Computed values

SrAu4ZnIn, (100)-oriented slab, about 7 Å thick, with Pt for the outermost Au / PBEsol / mean nearest-neighbour (NN) spacing: 2.682 Å / separation of the outermost nuclei along the surface normal: 5.196 Å / separation between a replacement atom and the closest atom in the rest of the thin film: 2.524 Å
(001) V4Rh surface (space group C2/m, no. 12), 13.1 Å film / HISS (remark: doubtful: it includes the strain energy of another functional's geometry) / surface energy: 3.03 J m⁻²
(110) MgPtPdAl surface (space group F-43m, no. 216), 13.1 Å film / HSE06 / calculated E_gap: 0.00 eV
Ti2NbRu3 (space group P4/mmm, no. 123) / PBEsol / density of states within about 0.4 eV of the Fermi energy: 0.614 states/eV per atom
Sr2Au2Sb (space group C2/m, no. 12), neutral missing Sb atom (v_Sb), 30-atom cell / r2SCAN / density of states within about 0.4 eV of the Fermi energy: 0.373 states/eV per atom
RuRh (space group P-3m1, no. 164), Pt substituting for Rh (Pt_Rh) (next to 12 Rh), 25% Pt / AM05 / density of states within about 0.4 eV of the Fermi energy: 1.168 states/eV per atom
TaNbMo6 (space group P4/mmm), neutral Nb-on-Mo antisite (site 3 of 3), 32-atom cell / rev-vdW-DF2 / density of states within about 0.4 eV of the Fermi energy: 0.550 states/eV per atom
hafnium diselenide (space group Pca2_1, no. 29) / LAK / directionally averaged hole effective mass (harmonic mean): 0.312 m_0
ScNi6P4 (space group P-6m2, no. 187), neutral Ni-on-P antisite (Ni_P) (9-fold site), 33-atom cell / HSE06 / density of states within about 0.4 eV of the Fermi energy: 0.296 states/eV per atom / degree of spin polarisation around EF: -0.67 % / net spin magnetic moment per cell: 1.063 μB / highest spin magnetic moment among all atomic sites: 0.955 μB
NaCaCoH6 (space group F-43m) / PBEsol / formation energy from the elements: -0.46 eV per atom
Co3Pd, (0001)-oriented slab, about 8 Å thick, with W for the outermost Pd / TM / magnetization M: 1.00 μ_B/atom
europium hydride bromide (space group P4/nmm, no. 129) / PBEsol / formation energy from the elements: -1.48 eV per atom
B2 VRu (space group Pm-3m) / MS0 / density of states within about 0.4 eV of the Fermi energy: 1.433 states/eV per atom
IrIn2BiO8 (space group Cmmm) / r2SCAN (remark: not the ground state) / mean atomic volume: 12.7 Å3/atom
WPd12In3 (space group P4/mmm), neutral In-on-Pd antisite (site 1 of 5), 32-atom cell, from the pure elements / PBEsol / defect formation enthalpy ΔHf: 0.97 eV
SnPt3S4Se4 (space group Cm, no. 8), 2D slab, 1 layer / TASK (remark: doubtful) / valence band maximum below the vacuum level: 6.18 eV
(010) Pd3Au4 surface (space group Immm, no. 71), 7.9 Å film / MS0 / WF: 5.19 eV
FePd2Cu, (100)-oriented slab, about 8 Å thick ({110} on the underlying tetragonal axes), with Zn for the outermost Cu / r2SCAN / density of states within about 0.2 eV of the Fermi energy: 0.636 states/eV per atom / degree of spin polarisation around EF: -66.41 % / highest spin magnetic moment among all atomic sites: 3.541 μB
(110) CsCl-type cesium hydride surface (space group Pm-3m, no. 221), 15.8 Å film / PBEsol / calculated minimum direct energy gap: 2.566 eV; vs experiment: CsH (Fm-3m): band gap 4.4 eV (at zero pressure)
211 MAX phase Nb2AlC / HSE03+SOC / density of states within about 0.4 eV of the Fermi energy: 0.309 states/eV per atom
Sr2IrCoSi2 (space group P-4m2, no. 115) / HSE12s / density of states within about 0.4 eV of the Fermi energy: 0.415 states/eV per atom
Y2Ni3MnGe4 (space group C222, no. 21), Fe substituting for Ni (Fe_Ni) (4-fold site), 1 in 9 / PBEsol (remark: not the ground state) / density of states within about 0.4 eV of the Fermi energy: 0.547 states/eV per atom / degree of spin polarisation around EF: -7.01 % / net spin magnetic moment per cell: 6.992 μB / highest spin magnetic moment among all atomic sites: 2.305 μB
Hf3Co4Ge2Si2 (space group C2/m) / LDA (VWN) / density of states within about 0.4 eV of the Fermi energy: 0.656 states/eV per atom
(101) Ni3CuAl2 surface (space group P4/mmm, no. 123), 8.2 Å film / r2SCAN / WF: 4.20 eV